Calculated properties

The Al self-interstitial in corundum (Al2O3) (charge -2, spin 1/2, about C3 symmetry, nucleus: O with 3 Al at 1.75 to 1.80 Å, 2.96 Å from the atom with the most spin, mean of 3 alike) was studied in PBEsol on HSE06 geometries (remark: the state is in doubt), where its a_iso(¹⁷O) equals -35.1 MHz, its uniaxial hyperfine constant b of the oxygen-17 nucleus (A∥ = a + 2b) equals -6.82 MHz and its spin density integrated over the atom's Voronoi cell equals 0.050 electrons. Within HSE06 hybrid DFT, Pt substituting for Ga in InGaZnO4 (space group P2/m, No. 10) (Ga and Zn ordered in rows, charge 0, spin 1/2, about Cs symmetry, nucleus: O with 2 Ga at 1.88 to 2.15 Å and 2 Zn at 1.99 Å, 3.61 Å from the atom with the most spin) is found to have an a_iso(¹⁷O) of -8.61 MHz, a uniaxial hyperfine constant b of the oxygen-17 nucleus (A∥ = a + 2b) of -1.34 MHz, a spin density integrated over the atom's Voronoi cell of 0.010 electrons, a PAW-sphere s spin population of the atom of 0.001 electrons and a site-projected net spin of p character (PAW sphere) of 0.006 electrons.